1. NiAs-type PtSn (P63/mmc): optB88-vdW density of electronic states g(E) within roughly 0.4 eV on either side of the Fermi level 0.378 states/eV per atom